formula  symmetry  functional  result
Na3YNp2Se6  C2/m, no. 12  r2SCAN+rVV10  hole eff. mass (12° from a) 0.62 m0; hole effective mass at 12° from the normal to the ab plane 2.4 m0; m_h* (∥ b) 3.1 m0
CsTlCl2  R-3m, no. 166  r2SCAN+rVV10  m_h* (ab plane) 2.3 m0; hole effective mass along the c axis 3.0 m0
NaTlCaCl6  P-31c, no. 163  r2SCAN+rVV10  m_h* (ab plane) 20 m0; hole effective mass along the c axis 2.1 m0
Ag3Ga3SiSe8  P-4, no. 81  r2SCAN+rVV10  m_h* (ab plane) 1.3 m0; hole effective mass along the c axis 1.4 m0